DFT results

We ran r2SCAN on a substitutional Zn impurity at the Ga site (ZnGa) in BGaRu<sub>2</sub> (P2<sub>1</sub>/m) (site fraction 1/8) and found that its lattice constant a is 2.941 Å, its lattice constant b is 5.962 Å, its lattice constant c is 5.582 Å, its mean distance from the doped site to its 9 nearest neighbours is 2.582 Å and its change in volume per atom is -0.088 %.
We ran r2SCAN on a substitutional Te impurity at the I site (TeI) in BrClFrI (R3m) (site fraction 1/8) and found that its lattice constant a is 6.576 Å, its lattice constant c is 12.77 Å, its mean distance from the doped site to its 2 nearest neighbours is 2.652 Å and its change in volume per atom is -0.256 %.
When a substitutional Ag impurity at the Ru site (AgRu) (next to 8 Al, 1 Ni and 5 Ru) in Al<sub>5</sub>Ni<sub>3</sub>Ru<sub>3</sub>Ta (P4mm) (site fraction 1/12) is calculated with PBEsol, the lattice constant a is 2.993 Å, the lattice constant c is 17.43 Å, the mean distance from the doped site to its 14 nearest neighbours is 2.784 Å and the change in volume per atom is 0.396 %.
We ran r2SCAN on BaIn<sub>6</sub>Ir<sub>4</sub> (I-42m) and found that its lattice constant a is 7.049 Å, its lattice constant c is 9.954 Å, its density is 10.71 g/cm³, its mean distance to the nearest neighbour is 2.720 Å and its shortest distance between two atoms is 2.617 Å.
When BCLi (P-6m2) is calculated with r2SCAN, the lattice constant a is 2.738 Å, the lattice constant c is 3.546 Å, the density is 2.147 g/cm³, the mean distance to the nearest neighbour is 1.845 Å and the mean distance from Li to its 18 nearest neighbours is 2.496 Å.
We ran r2SCAN+D3(BJ) on Ta substituting for Zr (next to 4 S and 2 Te) in Hf2Zr2S7Te (Pm) (1 in 4) and found that its lattice constant a is 6.316 Å, its lattice constant b is 3.640 Å, its lattice constant c is 12.14 Å, its mean distance from the doped site to its 6 nearest neighbours is 2.588 Å and its change in volume per atom is -2.335 %.
When PbSe<sub>3</sub> (Pnma) is calculated with r2SCAN, the lattice constant a is 8.899 Å, the lattice constant b is 7.547 Å and the lattice constant c is 7.096 Å.
When TaWS4 (Pmmn) is calculated with r2SCAN+D3(BJ), the lattice constant a is 3.250 Å, the lattice constant b is 12.23 Å and the lattice constant c is 5.638 Å.
When AsHf<sub>2</sub>S<sub>7</sub>TiZr (P1) (far configuration) is calculated with r2SCAN+D3(BJ), the lattice constant a is 7.193 Å, the lattice constant b is 7.193 Å, the lattice constant c is 12.04 Å and the shortest distance between the two As atoms is 4.834 Å.
When BaPd<sub>2</sub>Sr<sub>2</sub> (Cmc2<sub>1</sub>) is calculated with r2SCAN, the lattice constant a is 4.543 Å, the lattice constant b is 23.69 Å, the lattice constant c is 6.408 Å, the density is 5.061 g/cm³, the mean distance to the nearest neighbour is 3.042 Å and the shortest distance between two atoms is 2.883 Å.
We ran r2SCAN on a substitutional vanadium impurity at the Y site (site 1 of 2) in cubic O<sub>3</sub>Y<sub>2</sub> (site fraction 1/16) and found that its lattice constant a is 10.54 Å, its mean distance from the doped site to its 6 nearest neighbours is 2.106 Å and its change in volume per atom is -2.087 %.
We ran r2SCAN on a substitutional B impurity at the C site (BC) (site 1 of 3) in C<sub>3</sub>NNb<sub>6</sub> (R3) (site fraction 1/12) and found that its lattice constant a is 5.444 Å, its lattice constant c is 15.10 Å, its mean distance from the doped site to its 6 nearest neighbours is 2.243 Å and its change in volume per atom is 0.464 %.
We ran r2SCAN on Cd substituting for In (site 1 of 2) in CsInBr3 (I4/mmm) (1 in 6) and found that its lattice constant a is 8.062 Å, its lattice constant c is 11.43 Å, its mean distance from the doped site to its 6 nearest neighbours is 2.796 Å and its change in volume per atom is -3.006 %.
We ran r2SCAN on a substitutional Au impurity at the Pd site (AuPd) in Ga<sub>4</sub>Pd<sub>3</sub>Pt (R3) (site fraction 1/12) and found that its lattice constant a is 6.973 Å, its lattice constant c is 8.481 Å, its mean distance from the doped site to its 13 nearest neighbours is 2.847 Å and its change in volume per atom is 0.758 %.
We ran r2SCAN on a substitutional Zr impurity at the Ti site (ZrTi) (12-fold site) in B<sub>2</sub>Ti<sub>3</sub> (P4/mbm) (site fraction 1/18) and found that its lattice constant a is 6.064 Å, its lattice constant c is 3.240 Å, its mean distance from the doped site to its 12 nearest neighbours is 2.710 Å and its change in volume per atom is 1.492 %.
We ran HSE06 on Cs2TeCl4Br2 (I4/mmm) and found that its lattice constant a is 7.774 Å, its lattice constant c is 10.77 Å, its density is 3.545 g/cm³, its mean distance to the nearest neighbour is 2.871 Å and its shortest distance between two atoms is 2.544 Å.
We ran PBEsol on a substitutional Er impurity at the Al site (ErAl) in Al<sub>2</sub>Ga<sub>2</sub>N<sub>3</sub>P (Cmm2) (site fraction 1/8) and found that its lattice constant a is 6.719 Å, its lattice constant b is 6.738 Å, its lattice constant c is 4.707 Å, its mean distance from the doped site to its 3 nearest neighbours is 2.206 Å and its change in volume per atom is 2.744 %.
When a substitutional Bi impurity at the Cd site (BiCd) in Cd<sub>2</sub>HgO<sub>3</sub> (R-3m) (site fraction 1/8) is calculated with r2SCAN, the lattice constant a is 3.456 Å, the lattice constant c is 27.15 Å, the mean distance from the doped site to its 6 nearest neighbours is 2.374 Å and the change in volume per atom is 3.335 %.
We ran r2SCAN on a substitutional Ta impurity at the Li site (TaLi) in lithium niobite (LiNbO<sub>2</sub>) (site fraction 1/8) and found that its lattice constant a is 2.933 Å, its lattice constant c is 10.42 Å, its mean distance from the doped site to its 6 nearest neighbours is 2.155 Å and its change in volume per atom is 1.927 %.
We ran r2SCAN on CSi<sub>5</sub> (Cm) and found that its lattice constant a is 11.76 Å, its lattice constant b is 3.581 Å and its lattice constant c is 10.23 Å.
We ran r2SCAN on a substitutional P impurity at the Te site (PTe) (site 4 of 8) in ordered Hg<sub>0.875</sub>Zn<sub>0.125</sub>Te (Pm) (site fraction 1/16) and found that its lattice constant a is 7.904 Å, its lattice constant b is 4.555 Å, its lattice constant c is 15.21 Å, its mean distance from the doped site to its 4 nearest neighbours is 2.479 Å and its change in volume per atom is -2.593 %.
We ran r2SCAN+rVV10 on rhombohedral InSe and found that its lattice constant a is 4.023 Å and its lattice constant c is 25.25 Å. As measured, InSe (R3m) has a = 4 Å (rhombohedral, X-ray diffraction).
We ran r2SCAN on B<sub>2</sub>GeIr<sub>2</sub> (I4/mmm) and found that its lattice constant a is 3.158 Å, its lattice constant c is 11.74 Å, its density is 13.58 g/cm³, its mean distance to the nearest neighbour is 2.269 Å and its mean distance from Ge to its 8 nearest neighbours is 2.660 Å.
We ran r2SCAN on Ba3Nb2TiO9 (P-3m1) and found that its lattice constant a is 5.750 Å and its lattice constant c is 7.047 Å.